DFT results

According to r2SCAN+D3(BJ)-ATM, the point defect Cl_Au^0 in a sheet of silver tetrachloroaurate (AgAuCl4) (supercell of 36 atoms) has an ionization potential of 7.08 eV.

According to HSE12, the (11-20) face of NaF3 (R-3m) (3.7 Å thick film) has an ionization potential of 10.36 eV.

At the BEEF-vdW level, the (100) face of Al5P2As3 (C2) (17.7 Å thick film) shows an ionization potential of 5.23 eV.

According to DFT-HSE06, the (110) face of SrHN (I4mm) (13.2 Å thick film) has an ionization potential of 2.87 eV.

At the DFT-HSE06 level, the (010) face of MgCdS2 (Cm) (8.1 Å thick film) shows an ionization potential of 6.94 eV.

At the optB86b-vdW level, an isolated sheet of HBiSe2O6 (remark: doubtful) shows an ionization potential of 6.34 eV.

According to DFT-r2SCAN, the (010) face of BaCu2Te2 (Pnma) (6.6 Å thick film) has an ionization potential of 3.82 eV.

According to r2SCAN+D3(BJ)-ATM, the (110) face of calcium silicon nitride (CaSiN2) (I-42d) (9.2 Å thick film) has an ionization potential of 4.60 eV.

According to PBEsol+D3(BJ), the (111) surface of antifluorite Mg2Ge (Fm-3m) (3.7 Å film) has an ionization potential of 3.60 eV.

At the DFT-PBEsol level, the (11-20) surface of CuInS2 (R3m) (5.8 Å film) shows an ionization potential of 4.82 eV. In the lab, CuInS2 (I-42d) shows an ionisation energy of 5.05 eV.

At the DFT-r2SCAN level, the (001) face of CsHg2GaTe4 (I222) (9.4 Å thick film) shows an ionization potential of 5.47 eV.

At the DFT-HSE06 level, the (100) face of PbSnS2 (Pmmn) (8.2 Å thick film) shows an ionization potential of 4.77 eV.

At the DFT-r2SCAN level, a sheet of Al2Se5 (C2/m) (1 layer) shows an ionization potential of 5.66 eV.

According to HSE06+D3(BJ), an isolated sheet of VSnSSe3 (Pm) (1L) (remark: doubtful) has an ionization potential of 5.99 eV.

At the optPBE-vdW level, the (11-20) face of NaAcPo2 (R-3m) (12.0 Å thick film) shows an ionization potential of 4.33 eV.

At the DFT (LDA) level, the (311) face of fluorite calcium fluoride (9.8 Å thick film) shows an ionization potential of 7.79 eV. When CaF2 (Fm-3m) is measured, the ionisation energy is 11.96 eV (printed as work function, Fermi energy plus half the gap).